Simulation summary

1. amorphous Ta2O5 network, reaction Ta-O + H2 → Ta-H + H-O of one molecule with one Ta-O bond, transition state for attack on a representative 2.02 Å Ta–O bond, attacked Ta coordinated by 6 O, leaving O by 2 Ta at 167° to that bond: r²SCAN+rVV10 (remark: a learned potential made the glass; reducing the cations instead may be far more favourable; the attacked bond doesn't fully break; a higher saddle may lie on the way) Bader charge on the attacked Ta atom 2.82 e, AIM charge on the departing oxygen atom -1.22 e, net Bader charge on the reacting molecule's attacking H -0.40 e, AIM charge on the hydrogen atom being transferred 0.64 e